DFT (r2SCAN) gives ZnIr3RhB3 in Pmmm a volume of 11.4 Å³ per atom.